1. KAlH4 (P3221), metal: K, role: anode, start: crystal: r2SCAN meta-GGA capacity for K down to 0.05 V 1402 mAh/g, change of volume with K down to 0.05 V 93 %